Computed values

compound & symmetry & method & remark & Co3Ge4–Co3Si4 mixing energy (C2/m endmembers as reference) [meV/atom] \\
\hline
Co3GeSi3 & Cm, monoclinic & DFT-r2SCAN & doubtful: the cell and its end members may not have kept one structure & -2.734 \\